Computed values

Q: What does PET-OMAD-S (machine-learned potential) give for Hf4C2SiSn in No. 187?
A: The compression modulus is 146 GPa.